Simulation summary

| Compound | Space group | Case | Method | Lattice constant a [Å] | Lattice constant b [Å] | Lattice constant c [Å] | Density [g/cm³] | Mean distance to the nearest neighbour [Å] | Shortest distance from C to its first shell of neighbours [Å] |
|---|---|---|---|---|---|---|---|---|---|
| C6H6N2O4S | Cc, No. 9 | at 1.5 GPa | HSE06+D3 | 7.230 | 14.13 | 7.011 | 1.879 | 1.179 | 1.079 |